At the GGA-PBEsol level, the substitutionally Se-doped Σ5 (310)[001] symmetric tilt GB in fcc Cu (40-site bicrystal, 3.6 Å wide at its narrowest, GBs every 12 Å, one Se atom per 0.20 nm² of GB, strained along the GB normal at 0 K with lateral lattice constants fixed, ε = 0 at the pristine bicrystal length, positive = tensile) shows a tensile stress at 0% strain of -3.9 GPa, a tensile stress at 3% strain of 1.9 GPa, a tensile stress at 6% strain of 6.5 GPa, a tensile stress at 9% strain of 10.1 GPa, a tensile stress at 12% strain of 12.7 GPa and a tensile stress at 13.5% strain of 13.2 GPa. At the r²SCAN level, a perfect crystal of bcc Mo (0 K tensile loading normal to (111), laterally clamped and unsheared, slip excluded by the minimal cell, tension-positive convention) shows a tensile stress at 18% strain of 38.2 GPa, a tensile stress at 21% strain of 40.7 GPa, a tensile stress at 24% strain of 42.6 GPa, a tensile stress at 27% strain of 44.2 GPa, a tensile stress at 30% strain of 45.1 GPa and a tensile stress at 33% strain of 45.2 GPa.